Calculated properties

Al (Fm-3m, no. 225), brittle cleavage on a (111) plane containing an interstitial hydrogen layer, 3.63 H per nm² or 1 per 4 primitive cells of the plane, neutral cell, cut between atomic planes 2.30 Å apart / RPBE on rescaled r²SCAN geometries (remark: not checked against measurements) / relaxed work of separation (both faces together): 1.205 J/m²